DFT results

We ran HISS on a near-interface V_Ga at Al₂O₃/Ga-terminated GaAs(001) (site 6.1 Å inside GaAs from interface 1, where the upper (001) face of GaAs, terminated by cations, meets Al₂O₃, with 4 As nearest neighbours) (remark: one site in one model; a metastable level in HSE06; not converged with the cell's size; a broken-symmetry spin state; the same calculation in HSE06 missed its lab check) and found that its (-1/-2) charge transition level above the VBM of GaAs is 0.40 eV.